compound & case & functional & remark & result \\
\hline
β-phase Si3N4(0001) with 6.0 nm⁻² NH2 and 6.0 nm⁻² NH, with 4.0 nm⁻² NH2 exchanged for F & 1.50 nm² supercell & rev-vdW-DF2//r2SCAN+rVV10 & - & vacuum level offset between the modified and unmodified surfaces (modified minus unmodified), referenced to the bulk-like region of the slab 1.19 eV \\
gas-phase reaction H2O + Si(NH2)(OSiH3)3 → NH3 + Si(OH)(OSiH3)3 & second reactant: a molecular model of an amino group on oxide; surface modeled: silicon oxynitride & ωB97M-V//ωB97X-D3(BJ) & not checked against measurements & H(TS) − H(separated reactants) at 298 K on the singlet (S = 0) surface 81.1 kJ mol⁻¹ \\